Q: What does r2SCAN give for TiWRu₃Co₃ [#115]?
A: The E_form is -0.06 eV per atom.

Q: What does r2SCAN+D3(BJ) give for K₂AgAuS₂ [#12]?
A: The mean atomic volume is 25.7 Å³/atom.

Q: What does HSE06 give for Cr₃Ge [#194]?
A: The mean atomic volume is 12.0 Å³/atom.

Task: estimate the GLLB-SC result for HgZn₅Te₆ [#156].
Answer: harmonic average of the effective mass of holes over crystal directions 0.234 m_e

Task: estimate the r2SCAN result for Fe₇Ni₂ [#164].
Answer: mean atomic volume 11.6 Å³/atom

Task: estimate the LDA result for YLuH₂O₂S₂ [#6].
Answer: calculated direct band gap 2.950 eV

Task: estimate the r2SCAN-L result for Cu₉Ni₂Au [#123].
Answer: mean atomic volume 12.1 Å³/atom

Task: estimate the r2SCAN result for ZnTe (shear strain of +3.38% between the [110] and [001] directions).
Answer: harmonic average of the effective mass of holes over crystal directions 0.243 m_e, total energy per atom referenced to zero strain 3.528 meV/atom and stress in shear 1.138 GPa
Experiment gives unstrained ZnTe (F-43m) a hole mass of 0.6 m_e (300 K).

Task: estimate the r2SCAN result for Fe7Co3 [P3m1].
Answer: mean atomic volume 11.6 Å³/atom

Task: estimate the LDA (VWN) result for CoAgRu₆ [#10].
Answer: density of states within about 0.2 eV of the Fermi energy 1.115 states/eV per atom, spin polarization around the Fermi energy -16.96 % and maximum spin magnetic moment on a single atom 1.323 μ_B

Q: What does MACE-MPA-0 (machine-learned potential) give for Ir₇In [#225]?
A: The mean atomic volume is 14.9 Å³/atom.

Q: What does PET-OMat-S (machine-learned potential) give for ZrTiCo2 [Fm-3m] (-0.8% biaxial strain in the (111) plane)?
A: The total energy per atom referenced to zero strain is 1.112 meV/atom and the average in-plane stress (tensile positive) is -1.495 GPa.